Simulation summary

r2SCAN+D4 predicts that GaAl3P3Sb (space group Pmm2) has a heat of formation of -0.50 eV per atom.
PET-OMAD-S (machine-learned potential) predicts that trigonal TaZrC (space group No. 156) (on the lattice of HfZrC) (remark: without LO-TO splitting) has a maximum zone-center phonon frequency (no LO-TO splitting) of 591 cm-1.